compound  case  functional  remark  As-H bond length (charge state -1) [Å]  harmonic As-H stretch wavenumber (charge state -1) [cm-1]  anharmonic As-H stretch wavenumber (charge state -1) [cm-1]  harmonic As-D stretch wavenumber (charge state -1) [cm-1]  anharmonic As-D stretch wavenumber (charge state -1) [cm-1]
ordinary As-As bond with an additional hydrogen atom close to the interface between an Al₂O₃ overlayer and As-terminated GaAs(001)  1.0 Å into the GaAs from interface 1, the upper As-terminated (001) face of GaAs against Al2O3  r2SCAN  one site in one model; this method missed its lab check  1.521  2116  2015  1507  1456